Formula  Space group  Theory  Result
Pb2SnTe4  Ama2  MACE-MPA-0 (machine-learned potential)  shear modulus (Hill average) 4.26 GPa; Young's modulus (Hill average) 11.71 GPa; Poisson's ratio (Hill average) 0.373; longitudinal speed of sound in a polycrystal 1.787 km/s; transverse speed of sound in a polycrystal 0.805 km/s; elastic Debye temperature 80.68 K
MoNbN₂  Pmm2, No. 25  MACE-MPA-0 (machine-learned potential)  shear modulus (Hill average) 154.4 GPa; Young's modulus (Hill average) 409.7 GPa
RuCa₂H₆  Fm3̄m, No. 225  MACE-MPA-0 (machine-learned potential)  shear modulus (Hill average) 39.88 GPa; Young's modulus (Hill average) 95.88 GPa; elastic constant C11 110.6 GPa; elastic constant C12 25.18 GPa; elastic constant C44 38.09 GPa; Poisson's ratio (Hill average) 0.202
Pd₃Fe₂Mn  Pmmm, No. 47  MACE-MPA-0 (machine-learned potential)  shear modulus (Hill average) 67.32 GPa; Young's modulus (Hill average) 176.6 GPa; Poisson's ratio (Hill average) 0.312; longitudinal speed of sound in a polycrystal 5.131 km/s; transverse speed of sound in a polycrystal 2.684 km/s; elastic Debye temperature 367.5 K